First-principles data

According to r2SCAN+U, Fe3(SO4)4·2H2O [P21/c] has a net magnetic moment μ of 0.0 Bohr magnetons per atom.
At the r2SCAN+rVV10 level, tetragonal AgSrTeF [P4/nmm] shows a bulk modulus of 55 GPa.
At the r2SCAN level, the half-Heusler RhThSb(2 1 0) surface (remark: may be polar) shows a specific surface energy of 1.3 J/m2.
At the r2SCAN+rVV10 level, rhombohedral Ge₃Te₂I₂ [R3̄m] shows a density of 5.71 g/cm3 and an E_coh of 3.00 eV atom⁻¹.
According to r2SCAN, rhombohedral Ca₄N₂ClF [R3̄m] has a bulk modulus of 69 GPa.
According to r2SCAN, cubic In₅Y₃O₁₂ [Ia3̄d] has an ε∞ (r2SCAN) of 4.18.
At the HSE06 level, rhombohedral IrSc₆O₁₂ [R3̄] shows a calculated electronic band gap of 2.0 eV.
According to r2SCAN, the monoclinic ZnCa₂Si(1 0 0) surface [P2₁/m] has a specific surface energy of 0.5 J/m2.
At the HSE06 level, AgSbS [Pnma] shows a calculated min. direct gap of 0.91 eV, a calculated electronic band gap Eg with SOC included of 0.80 eV, a density of 5.28 g/cm3 and a decomposition energy ΔEd (compound minus competing phases) of 15 meV atom⁻¹.
According to HSE06, monoclinic VNiO₄ [C2/m] has an enthalpy of formation of -1.8 eV atom⁻¹.
According to r2SCAN, SnSi2O6 [C2/c] has a net magnetic moment μ of 0.0 Bohr magnetons per atom.
According to r2SCAN, HfCoSi [Pnma] has a bulk modulus of 181 GPa.